4H-SiC [P6$_{3}$mc], gold substitutional on carbon, 4H, hex. C site, net charge +3, 1E+20 defects/cc, excl. free-carrier scattering | r²SCAN + T-matrix and Boltzmann transport (remark: this method missed its lab check on dopants that give free carriers; the defect's scattering is probably a little low) | lattice thermal conductivity at 300 K (perpendicular to c) 133 W/(m K) | lattice thermal conductivity at 300 K (along c) 121 W/(m K)
zinc-blende InP [F-43m], B on In's site, neutral | HSE06 (partly with r²SCAN force constants) + T-matrix and Boltzmann transport (remark: the same calculation in r2SCAN missed its lab check) | lattice thermal conductivity at 300 K (1e17 defects/cm³) 71.5 W/(m K) | lattice thermal conductivity at 300 K (1e18 defects/cm³) 69.8 W/(m K) | lattice thermal conductivity at 300 K (1e19 defects/cm³) 58.0 W/(m K) | lattice thermal conductivity at 300 K (1e20 defects/cm³) 28.9 W/(m K) | lattice thermal conductivity at 300 K (1e21 defects/cm³) 11.1 W/(m K)